With TASK on r2SCAN geometries, we obtain for Si3Ge (P-4m2) with Tl on 6.25% of the Ge sites (7.5×10²⁰ cm⁻³) (ordered alloy, periodic array of neutral dopants, at the undoped r2SCAN lattice, no spin-orbit coupling) (remark: not checked against measurements) a band velocity relative to the undoped band's (corrected for the array's band folding, at the Fermi surface) of 0.97, a spectral weight kept by the unfolded band (at the Fermi surface) of 74 %, a share of the band on Tl (at the Fermi surface) of 9.7 % and a share of the band on the replaced atom before doping (at the Fermi surface) of 2.2 %.
With r2SCAN ΔSCF, we obtain for an In atom (with a share of the trapped electrons; neighbours O at 2.13, 2.19, 2.30, 2.35 and 2.58 Å; nearest metal In at 3.20 Å; 2.01 Å from the defect) at an O vacancy (charge 0; the missing O was bonded to 4 In; nearest metals In at 1.8 Å, In at 2.0 Å, In at 2.4 Å, In at 2.7 Å and In at 3.9 Å) in amorphous indium gallium zinc oxide with an atomic ratio of In:Ga:Zn = 10:1:1 (remark: not checked against measurements; a learned potential made the glass) a core-level In 3d binding-energy shift (relative to its element's mean in the defect-free film) of 0.07 eV.
Calculations on gaseous CuCp(CNMe) (name: (cyclopentadienyl)(methyl isocyanide)copper) with G0W0@ωB97X-D3(BJ)//ωB97X-D3(BJ) (remark: not checked against measurements) yield a binding energy of occupied level 7 (counted from the highest, with levels of like energy grouped) of 12.9 eV, a binding energy of occupied level 8 (counted from the highest, with levels of like energy grouped) of 13.2 eV, a binding energy of occupied level 9 (counted from the highest, with levels of like energy grouped) of 14.8 eV, a binding energy of occupied level 10 (counted from the highest, with levels of like energy grouped) of 16.6 eV, a binding energy of occupied level 11 (counted from the highest, with levels of like energy grouped) of 17.0 eV and a binding energy of occupied level 12 (counted from the highest, with levels of like energy grouped) of 17.0 eV.
Calculations on an extra Sb atom in amorphous sp²-bonded BN (Fermi level at mid-gap) with r2SCAN (remark: not checked against measurements; the glass is a bond-switching model; the guest binds to a flaw of the glass in some cells) yield a most stable charge state of 0.00 e.